Calculated properties

compound, space group, system, functional, remark, result, measured
Li2AlGa2As, P3m1, +3% biaxial strain in the (10-10) plane, DFT-r2SCAN, -, density of states within about 0.2 eV of the Fermi level 0.168 states/eV per atom, -
alpha-cristobalite silicon(IV) oxide, P41212, -1% strain applied along the [110] axis, non-SCC DFTB (tight binding), -, "energy relative to the unstrained cell 0.259 meV/atom; uniaxial stress, positive in tension -0.608 GPa", -
Mo1 S3 Se1 W1, P3m1, (0001)-plane biaxial strain: +2%, PBE+D3(BJ), -, strain normal to the (0001) plane -0.668 %, -
wurtzite mercury(II) telluride, P63mc, -, DFT-PBEsol, -, density 7.866 g/cm³; mean distance to the nearest neighbour 2.822 Å; lattice constant a 4.603 Å; lattice constant c 7.553 Å; mean distance from the Hg site to its 4 nearest neighbours 2.823 Å, HgTe (F-43m): density = 8.17 g/cm³
bcc Fe, Im-3m, -, DFT (LDA), -, density of states within about 0.2 eV of the Fermi level 1.030 states/eV per atom; mean Fermi velocity 4.193 10⁵ m/s; spin polarisation near the Fermi level 33.09 %; shear modulus (Hill average) 116.7 GPa; Young's modulus (Hill average) 303.7 GPa; elastic constant C11 361.6 GPa, "shear modulus = 81.6 GPa (293 K), Young's modulus = 211.4 GPa (bcc), C11 = 237 GPa (bcc, 250 K)"
Cd2 Mo1 O8 W1, P2, +2.4% strain applied along the [001] axis, DFT-PBEsol, -, lattice constant a 4.980 Å; lattice constant b 5.836 Å; lattice constant c 5.164 Å; density 7.002 g/cm³; mean distance to the nearest neighbour 1.900 Å; shortest distance from Mo to its first shell of neighbours 1.770 Å, -
Co2 Rh1 Ru1, C2/m, (100)-plane biaxial strain: -1%, PET-OMat-S (machine-learned potential), -, volume 12 Å³ per atom, -
Al3 As1 Ga3 P5, Pmm2, +1% strain applied along the [100] axis, PET-MAD-S 1.6 (machine-learned potential), -, "energy relative to the unstrained cell 0.787 meV/atom; uniaxial stress, positive in tension 1.197 GPa", -
GeSe, -, sheet, PET-OMat-S (machine-learned potential), without LO-TO splitting, highest zone-center phonon 232 cm⁻¹, -
ordered CaSe0.5Te0.5, R3m, -, DFT-r2SCAN, -, volume 40 Å³ per atom, -
ordered In0.75Ga0.25Te, I422, -1.6% strain applied along the [001] axis, DFT-PBEsol, -, lattice constant a 8.230 Å; lattice constant c 6.909 Å; density 6.561 g/cm³; mean distance to the nearest neighbour 2.981 Å; shortest distance from Ga to its first shell of neighbours 3.450 Å; longest distance from Ga to its first shell of neighbours 3.454 Å, -
diplatinum silicide, I4/mmm, (110)-plane biaxial strain: +0.8%, DFT-PBE, without LO-TO splitting, highest zone-center phonon 310 cm⁻¹, -
Mo1 N2 Ti1, P63/mmc, -, DFT-PBE, -, lowest optical phonon at the zone centre (negative if imaginary) 126.3 cm⁻¹, -
Co1 Cu1 Ni1, P3m1, -, LAK, -, magnetic moment 0.9 μB per atom, -
Ge1 Ni1 Pd1 Si1, Pmn21, (100)-plane biaxial strain: -0.5%, DFT-PBE, -, "density of states within about 0.2 eV of the Fermi level 0.326 states/eV per atom; energy relative to the unstrained cell 0.262 meV/atom; mean in-plane stress, positive in tension -0.506 GPa", -
Sn3SiO8, R-3, -, DFT (LDA), -, calculated smallest direct gap 1.762 eV, -